First-principles data

DFT (r2SCAN) gives AlCrAc2O6 (P4/mmm, No. 123) (remark: not the ground state) an electron effective mass of 0.74 m₀.
r2SCAN+D3(BJ) predicts that Cu4HfZrSe6 (Pm) (+0.8% uniaxial strain along [010]) has a cell length a of 6.944 Å, a cell parameter along the b axis of 3.786 Å, a length of lattice vector c of 9.939 Å, a density of 6.454 g/cm^3, a mean NN distance of 2.466 Å and a d_min(Se–first shell) of 2.443 Å.
DFT (r2SCAN) gives Hf3ScP2 (P-4m2) a density of 10.13 g/cm^3, a mean NN distance of 2.692 Å, a cell length a of 3.774 Å, a length of lattice vector c of 7.392 Å and a ⟨dNN⟩ (P site, 9-fold coordination) of 2.745 Å.
DFT (r2SCAN) predicts that RhBaO6Br (P312, No. 149) (remark: doubtful: two programs disagree under PBEsol) has a formation enthalpy of -0.95 eV atom⁻¹.
vdW-DF2 predicts that Sc4SnTe7 (P-3m1, No. 164) has a mean atomic volume of 34.1 Å3/atom.
DFT (r2SCAN) predicts that Pb5Ge3O8 (I4mm, No. 107) has an electron effective mass of 0.36 m₀.
Experiment gives unstrained GaN (wurtzite) an electron mass of 0.2 m_e (Gamma valley). DFT (PBEsol) predicts that GaN (R3m, No. 160) (with the lattice vectors of AlN) has an electron effective mass of 0.20 m₀.
rev-vdW-DF2 gives GePt2S4Se2 (P3m1, No. 156) a mean atomic volume of 19.7 Å3/atom.
DFT (PBEsol) predicts that Ti8C2N3 (C2/m, No. 12) has a near-Fermi-level density of states (DOS, window half-width ≈ 0.4 eV) of 0.503 states/eV per atom.
DFT (r2SCAN) gives Al5CuRu4 (P4/mmm, No. 123) (uniaxially strained by +3% along [100]) a mean atomic volume of 13.4 Å3/atom.
SevenNet-0 (machine-learned potential) gives Co4Ti3Mg (R-3m, No. 166) an elastic tensor component C44 of 34.53 GPa, a Poisson's ratio (Voigt–Reuss–Hill average) of 0.354, a vL (polycrystal) of 5.250 km s⁻¹, a speed of sound (shear waves, polycrystal) of 2.495 km s⁻¹ and a ΘD (elastic) of 351.9 K.
rev-vdW-DF2 gives Zn2Ir2TiScMg2 (P-4m2, No. 115) a near-Fermi-level density of states (DOS, window half-width ≈ 0.2 eV) of 0.655 states/eV per atom.